Calculated properties

compound  symmetry  system  functional  remark  work function [eV]
Pt2LaB2C(100) surface  I4/mmm  t_film = 7.7 Å  r2SCAN+SOC  -  4.05
HfTi2C3  I4/mmm  (110) surface, 13.3 Å film  DFT-LDA  -  4.37
CoPt2  I41/amd  (001) surface, 17.2 Å film  GGA-PBEsol  -  5.42
Sc6Sn2Si  P-62m  (10-10) surface, 19.9 Å film  r²SCAN  -  3.64
In8TeS2Se5  -  neutral In-site vacancy (site 1 of 8) in a sheet, supercell of 32 atoms  GGA-PBEsol  doubtful  5.43
CuPdPtHf(100) surface  I-4m2  t_film = 7.9 Å  r²SCAN  -  4.51
Ni3PtFe3(100) surface  I4mm  t_film = 5.1 Å  GGA-PBEsol  doubtful: the cells may differ in a second way, such as a distortion that only some of them made, so their differences needn't come from the stated change  4.63
Mo3Nb2Ta(010) surface  Amm2  t_film = 9.6 Å  r2SCAN+SOC  -  3.76